Calculated properties

According to HSE06+D3, Tl2H2TeSe (P-1) has a mean distance from Te to its 9 nearest neighbours of 3.341 Å. At the HSE06+D3 level, Tl4H4TeSe3 (#1) shows a mean distance from Te to its 9 nearest neighbours of 3.398 Å.